Computed values

compound, symmetry, method, D(E) averaged from about 0.2 eV below to about 0.2 eV above EF [states/eV per atom]
Ti3Fe2Ag, P4/mmm, LDA, 0.762